Calculations on cubic Sr2AuBi (Fm-3m) with TM yield a ΔEf of -0.79 eV atom⁻¹.
Calculations on triclinic ordered YAl0.5In0.5Br4 (P-1) with DFT (LDA) yield a ΔEf of -1.71 eV atom⁻¹.
Calculations on Na3Ca3AsSb2 (P-62m) with DFT-r2SCAN yield a ΔEf of -0.98 eV atom⁻¹.
With r2SCAN+D3(BJ), we obtain for trigonal Zn2SCl2 (P-3m1) a ΔEf of -1.12 eV atom⁻¹.
With MACE-MPA-0 (machine-learned potential), we obtain for tetragonal Rh4Co (I4/m) a ΔEf of 0.04 eV atom⁻¹.
With DFT-HSE06, we obtain for K2PdO2 (Cmc21) (remark: doubtful: it includes the strain energy of another functional's geometry) a ΔEf of -1.06 eV atom⁻¹.
Calculations on orthorhombic ordered AgGa0.5Al0.5O2 (Pnnm) with DFT-r2SCAN yield a ΔEf of -1.80 eV atom⁻¹.
With DFT-r2SCAN, we obtain for cubic HfAu2Al (Fm-3m) a ΔEf of -0.53 eV atom⁻¹.
With DFT-HSE06, we obtain for hexagonal IrCu3 (P-6m2) a ΔEf of 0.08 eV atom⁻¹.
With SG4, we obtain for tetragonal AlGa2PAs2 (I-4m2) (remark: doubtful: it includes the strain energy of another functional's geometry) a ΔEf of -0.32 eV atom⁻¹.
Calculations on monoclinic Li4AuI2Cl (P2/m) with DFT-r2SCAN yield a ΔEf of -1.25 eV atom⁻¹.
Calculations on orthorhombic ordered Zn0.2Hg0.8S0.2Se0.8 (Imm2) with DFT-r2SCAN yield a ΔEf of -0.36 eV atom⁻¹.
Calculations on Mo2PtCu (Pmm2) with RPA@r2SCAN yield a ΔEf of -0.07 eV atom⁻¹.
With r2SCAN+D3(BJ)-ATM, we obtain for monoclinic Y5Sc3O4 (C2) a ΔEf of -2.09 eV atom⁻¹.
With DFT-PBEsol, we obtain for tetragonal ordered Rb0.75K0.25NaS (I4mm) a ΔEf of -1.09 eV atom⁻¹.
With DFT-r2SCAN, we obtain for orthorhombic TiRhPdAg (Pmmm) a ΔEf of -0.43 eV atom⁻¹.
With DFT-PBEsol, we obtain for ZnPb3S2Se2 (Pmm2) a ΔEf of -0.46 eV atom⁻¹.
Calculations on rhombohedral Sc3AlO6 (R-3) with TM yield a ΔEf of -3.51 eV atom⁻¹.
Calculations on trigonal SbAuNiSn (P3m1) with WC yield a ΔEf of -0.10 eV atom⁻¹.
With RPA@PBEsol, we obtain for cubic AuCoP (F-43m) (remark: doubtful: it includes the strain energy of another functional's geometry) a ΔEf of 0.21 eV atom⁻¹.
Calculations on AgIn2AlF6 (Fm-3m) with DFT (LDA) (remark: doubtful: it includes the strain energy of another functional's geometry) yield a ΔEf of -2.35 eV atom⁻¹.
Calculations on rhombohedral ordered MgS0.25Se0.75 (R3m) with DFT-r2SCAN yield a ΔEf of -1.51 eV atom⁻¹.
Calculations on hexagonal BaLa (P-6m2) with DFT (LDA) yield a ΔEf of 0.19 eV atom⁻¹.
With DFT-r2SCAN, we obtain for rhombohedral Au2AgZn4 (R-3m) a ΔEf of -0.17 eV atom⁻¹.
With BEEF-vdW, we obtain for orthorhombic In5Zn (Cmmm) a ΔEf of 0.04 eV atom⁻¹.
Calculations on tetragonal Zr2Mg (I4/mmm) with DFT-PBEsol yield a ΔEf of -0.01 eV atom⁻¹.
Calculations on orthorhombic ordered Ba0.5Sr0.5IrGe3 (Amm2) with SOGGA11 yield a ΔEf of -0.66 eV atom⁻¹.
Calculations on tetragonal BaAg2Si2 (I4/mmm) with PBEsol+D3(BJ) yield a ΔEf of -0.34 eV atom⁻¹.
Calculations on rhombohedral Na2LiAu3C6 (R32) with r2SCAN+D4 (remark: doubtful: it includes the strain energy of another functional's geometry) yield a ΔEf of 0.20 eV atom⁻¹.
With vdW-DF-cx, we obtain for trigonal Rh3P3I5Cl (P31m) (remark: doubtful: it includes the strain energy of another functional's geometry) a ΔEf of -0.53 eV atom⁻¹.
With DFT-r2SCAN, we obtain for rhombohedral Ga2Al3As4Bi (R3m) a ΔEf of -0.39 eV atom⁻¹.
Calculations on monoclinic AgGaSe2O8 (C2/m) with GAM yield a ΔEf of -0.71 eV atom⁻¹.